compound	space group	system	method	remark	surface energy σ [J/m²]
Br2LiRb(100) surface	Immm	film thickness 4.3 Å	hybrid DFT (HSE06)	-	0.13
Al2CuNi2Ti(010) surface	Amm2	film thickness 4.2 Å	MACE-MPA-0 (machine-learned potential)	-	1.44
AuCuRhZn(110) surface	F-43m	film thickness 8.5 Å	HSE12s	doubtful: it includes the strain energy of another functional's geometry	1.40
AlCoHfRu(110) surface	F-43m	film thickness 6.5 Å	MACE-MPA-0 (machine-learned potential)	-	2.04
CrNiP2Sr(100) surface	I-4m2	film thickness 15.2 Å	DFT (PBEsol)	doubtful	1.52
Mn2SiTa(110) surface	Fm-3m	film thickness 8.2 Å	HISS	doubtful: it includes the strain energy of another functional's geometry	0.95
O3Ru(11-20) surface	P6_322	film thickness 11.8 Å	HSE12	doubtful: it includes the strain energy of another functional's geometry	0.03
Ir2PdGa3	P4/mmm	(110) surface, 4.1 Å film	hybrid DFT (HSE06)	doubtful: it includes the strain energy of another functional's geometry	1.76
Ba2Cd(110) surface	I4/mmm	film thickness 14.8 Å	DFT (r2SCAN)	-	0.39
CsPdRbSe2(010) surface	Imm2	film thickness 11.4 Å	PET-OMAD-S (machine-learned potential)	-	0.38
Ca2Pd6Ge3	P-62m	(10-10) surface, 6.3 Å film	SOGGA	doubtful: it includes the strain energy of another functional's geometry	1.12
CuGaSrZn2(010) surface	Imm2	film thickness 8.5 Å	DFT (PBEsol)	-	0.98
Cu2RuSc8(110) surface	C2/m	film thickness 4.5 Å	r²SCAN+SOC	-	1.40
CaCo2Sn2(101) surface	I4/mmm	film thickness 7.8 Å	BEEF-vdW	doubtful: it includes the strain energy of another functional's geometry	1.08
Au3Cu3Ga	P63/m	(0001) surface, 11.2 Å film	DFT (PBEsol)	-	1.09
WSi2C3	Imm2	(100) surface, 9.1 Å film	optB88-vdW	doubtful: it includes the strain energy of another functional's geometry	2.07
Cd2HgS3(100) surface	Cmc2_1	film thickness 6.2 Å	DFT (r2SCAN)	-	0.44
Ru2Ta3W(101) surface	P4/mmm	film thickness 12.0 Å	WC	doubtful: it includes the strain energy of another functional's geometry	3.41
PtGe2	Pnnm	(110) surface, 8.5 Å film	WC	doubtful: it includes the strain energy of another functional's geometry	1.12
Pb4SSeTe2(010) surface	Cm	film thickness 6.6 Å	PET-OMAD-S (machine-learned potential)	-	0.50
BiF3(100) surface	Pnma	film thickness 6.5 Å	DFT (r2SCAN)	-	0.47
MgSe2TeZn2(100) surface	Imm2	film thickness 4.1 Å	r²SCAN+SOC	doubtful: it includes the strain energy of another functional's geometry	0.29
LaRhGe	I41md	(110) surface, 4.6 Å film	rev-vdW-DF2	doubtful: it includes the strain energy of another functional's geometry	1.20
Ga2IrLaPd(100) surface	P4/nmm	film thickness 6.4 Å	DFT (PBEsol)	-	1.28
Y2ScZn	P4mm	(110) surface, 12.1 Å film	hybrid DFT (HSE06)	doubtful: it includes the strain energy of another functional's geometry	1.06
F6KMnRb(110) surface	F-43m	film thickness 5.9 Å	hybrid DFT (HSE06)	-	0.14
YFeF6	Fm-3m	(001) surface, 8.2 Å film	HISS	doubtful: it includes the strain energy of another functional's geometry	0.61
BaPd2Al5	Immm	(010) surface, 18.3 Å film	hybrid DFT (HSE06)	doubtful: it includes the strain energy of another functional's geometry	1.15
ZrSnO4	I-4m2	(100) surface, 9.9 Å film	PET-MAD-S 1.6+D3(BJ) (machine-learned potential)	-	1.38
Co2PtNi8	C2/m	(001) surface, 10.7 Å film	MACE-MPA-0 (machine-learned potential)	-	2.90
Cu2La3Zn(110) surface	P4/mmm	film thickness 7.7 Å	vdW-DF3-opt2	doubtful: it includes the strain energy of another functional's geometry	0.97
Ge3NiPt2Ti3(11-20) surface	P3m1	film thickness 8.2 Å	PET-OMat-S (machine-learned potential)	-	1.86